First-principles data

Compound & Symmetry & Method & Shear modulus [GPa] & Young's modulus [GPa] \\
\hline
LiBiW2O8 & P2/c & r²SCAN & 36 & 95 \\
tetragonal Mn$_2$Fe$_2$BAs$_2$ & I4/m & r²SCAN & 70 & 176 \\
trigonal CaAl$_2$C$_2$ & P$\bar{3}$m1 & r2SCAN+rVV10 & 119 & 276 \\
Al2Se3 & Cc & r²SCAN & 23 & 56 \\
LiHf2S4 & Fd-3m & r2SCAN+rVV10 & 24 & 64 \\
tetragonal LiZnAsS$_4$ & I$\bar{4}$ & r2SCAN+rVV10 & 15 & 40 \\
α-manganese sulphate & - & r2SCAN+U & 37 & 94 \\
tetragonal Sc$_4$TeSe$_4$ & I4/m & r²SCAN & 44 & 108 \\
monoclinic Cu$_7$GaAl$_6$O$_{14}$ & C2/m & r²SCAN & 85 & 221 \\
triclinic MgMo$_3$S$_4$ & P1 & r²SCAN & 46 & 116 \\
tetragonal Na$_2$LiAl$_2$(PO$_4$)$_3$ & I4$_1$/acd & r²SCAN & 86 & 213 \\
orthorhombic CsGa$_3$Te$_4$ & Cmmm & r2SCAN+rVV10 & 13 & 33 \\
Mg7Ru2O9 & P-31m & r²SCAN & 109 & 273 \\
monoclinic Sn$_3$O$_4$F$_4$ & C2/c & r2SCAN+rVV10 & 36 & 88 \\
hexagonal Ti$_5$CuSb$_3$ & P6$_3$/mcm & r²SCAN & 77 & 192 \\
rhombohedral KHf$_2$Zr$_2$N$_5$ & R$\bar{3}$m & r2SCAN+rVV10 & 108 & 270 \\
orthorhombic CaYSi$_2$ & Amm2 & r²SCAN & 55 & 132 \\
monoclinic Nd$_2$TbTaN$_4$ & C2/c & GGA-PBEsol & 122 & 300 \\
monoclinic Na$_3$CuGa$_4$Si$_8$O$_{24}$ & P2 & r²SCAN & 68 & 175 \\
AuInTe2 & P-4m2 & r²SCAN & 15 & 42 \\
monoclinic ReBr$_3$ (trirhenium nonabromide) & P2$_1$/m & r2SCAN+rVV10 & 9 & 22 \\
monoclinic CuAl$_3$O$_6$ & Cm & r²SCAN & 99 & 253 \\
rhombohedral RbHfAsS & R3m & r²SCAN & 34 & 83 \\
trigonal Ta$_{12}$C$_7$ & P31m & r²SCAN & 121 & 315 \\